DFT results

1. monoclinic Sn<sub>2</sub>Rb<sub>5</sub>I<sub>3</sub> (C2, no. 5): r2SCAN+rVV10 formation energy -1.14 eV/atom